DFT results

We ran r2SCAN+rVV10 on Zn2OsCl8 (P-1) and found that its CB effective mass m_n* within the layers is 8.8 m0, its density-of-states mass of conduction electrons is 12 m0, its CB effective density of states at 300 K is 1e+21 cm⁻³, its splitting between the lowest CB and the next like-spin CB is 0.23 eV, its hole effective mass is 3.6 m0 and its m_h* (∥ layers) is 3.1 m0. We ran r2SCAN+U+rVV10 on CaFeCl6 (No. 15) and found that its CB effective mass m_n* within the layers is 28 m0, its density-of-states mass of conduction electrons is 8.0 m0, its CB effective density of states at 300 K is 5.7e+20 cm⁻³, its splitting between the lowest CB and the next like-spin CB is 0.00 eV, its hole effective mass is 3.7 m0 and its m_h* (∥ layers) is 5.9 m0. We ran r2SCAN+U+rVV10 on Mn(CO3)(O2) (No. 1) and found that its CB effective mass m_n* within the layers is 5.0 m0, its density-of-states mass of conduction electrons is 4.8 m0, its CB effective density of states at 300 K is 2.7e+20 cm⁻³, its splitting between the lowest CB and the next like-spin CB is 0.22 eV, its energy offset to the CBM of the other spin channel is 2.94 eV and its hole effective mass is 2.4 m0.